We ran HSE on C on Si's site next to Ge on Si's site in alpha-quartz SiO2 [P3221] (charge +1, spin 1/2, about C1 symmetry, nucleus: Si with 4 O at 1.61 to 1.62 Å, 3.49 Å from the atom with the most spin) (remark: the isotropic part lacks core polarization) and found that its smallest-magnitude principal value of the ²⁹Si hyperfine tensor is 0.98 MHz, its intermediate-magnitude principal value of the ²⁹Si hyperfine tensor is 2.27 MHz and its largest-magnitude principal value of the ²⁹Si hyperfine tensor is 2.39 MHz.
When Be_i in IGZO [P2/m] (no cation disorder, lowest-energy geometry found on the diffusion pathway) is calculated with HSE (remark: a rival form or path lies close; not checked against measurements), the relaxation volume in charge state +2 with the Fermi level at the valence band maximum is 11.1 Å³ and the relaxation volume of the defect with charge +2, electron chemical potential at the CBM is 18.5 Å³.
When Ni on Ge's site in diamond-cubic Ge [Fd-3m] (net spin 2 μB at charge 0 and 1 μB at charge -1) is calculated with HSE (remark: the spin is unsure; the carrier changes its orbital on the way; from an extrapolated curve; such barriers missed their lab check, and real ones can be far lower), the Eb (Marcus), electron capture, q = 0 is 0.53 eV, the height of the crossing point above the initial-state minimum in the configuration coordinate diagram, hole capture at q = -1 is 0.00 eV and the Eb (Marcus), hole capture, q = -1 is 0.00 eV.
We ran r²SCAN on Sc_Zr in monoclinic zirconium oxide and found that its no. of unpaired e⁻ (charge 0) is 1 and its no. of unpaired e⁻ (charge -1) is 0.0.